Computed values

K₄Na₂SbBi [#187]
functional: HSE06
electron effective mass: 0.11 electron masses